First-principles data

With rev-vdW-DF2, we obtain for a parallel bilayer of CdI2-type PbCl2 midway between AbC AbC and AbC BcA stacking (sites lettered from the bottom, anions in capitals) (remark: not checked against measurements) a ΔE relative to AbC AbC stacking of 18.02 meV per unit cell and an interlayer separation measured between the facing planes of atoms of 2.912 angstrom.
Calculations on the O self-interstitial paired with the O self-interstitial in IGZO (InGaZnO4) (space group P2/m) (with its cations ordered, net spin 0 μB at charge 0 and 1 μB at charge -1, in a metastable form at charge 0) with HISS (remark: a lower electronic state was found; it has rearranged away from the named sites; one charge is never the lowest (negative U); the pair isn't bound at some charges; from an extrapolated curve; such values missed their lab check) yield a reorganisation energy λ for q = -1, starting at the q = 0 equilibrium geometry of 5.05 eV.
Calculations on Fe migration by the vacancy mechanism in RuTi (space group Pm-3m) (on Ti's site, paired with a vacancy of Ti) with optB86b-vdW on r²SCAN geometries (remark: the same calculation in r2SCAN missed its lab check; an upper bound) yield an activation energy for diffusion with a frozen-in vacancy concentration of 2.76 eV.
With PBEsol on HSE06 geometries, we obtain for Al replacing Ge paired with Al replacing Ge in argutite (germania) (charge 0, spin 1, about Cs symmetry, nucleus: O with 2 Ge at 1.85 to 1.89 Å and 1 Al at 1.89 Å, 2.67 Å from the atom with the most spin, mean of 2 alike) (remark: not a gapped ground state in this method) an isotropic ¹⁷O HFCC of -1.43 MHz, an anisotropic part b of the ¹⁷O hyperfine interaction (A∥ = a_iso + 2b) of -3.89 MHz, a C_Q(¹⁷O) of 5.57 MHz and a local spin population from Voronoi analysis of 0.055 electrons.